Calculated properties

compound; symmetry; functional; remark; E_f [eV/atom]
MnP-type zirconium monotelluride; No. 62; DFT-r2SCAN; -; -1.02
Ge1 Si2 Sn3; No. 8; DFT (LDA); doubtful: it includes the strain energy of another functional's geometry; 0.12